DFT results

1. LiBaOH (P4/nmm): r2SCAN meta-GGA (remark: doubtful) hole effective mass (harmonic mean over directions) 0.994 m_e
2. Sr10N4SeS3 (P1), -3% biaxial strain in the (010) plane, other dimensions held: MS0 hole effective mass (harmonic mean over directions) 2.092 m_e
3. 2H-SrNiO3, -1.5% uniaxial strain along [1-100]: r²SCAN+rVV10 (remark: doubtful) hole effective mass (harmonic mean over directions) 3.713 m_e
4. Sn4SSe2Te (R3m): r2SCAN meta-GGA (remark: doubtful: the gap is so narrow that the bands may be inverted) hole effective mass (harmonic mean over directions) 0.302 m_e
5. Kr (Im-3m): SCAN (remark: doubtful) hole effective mass (harmonic mean over directions) 2.979 m_e
6. C6H18AlCl3N2 (Pnma), +2% uniaxial strain along [100]: optB88-vdW (remark: doubtful) hole effective mass (harmonic mean over directions) 3.252 m_e
7. C4HN5 (P21/c): rVV10 hole effective mass (harmonic mean over directions) 5.221 m_e
8. La2Y3ScO9 (P3m1): r2SCAN meta-GGA (remark: doubtful) hole effective mass (harmonic mean over directions) 2.994 m_e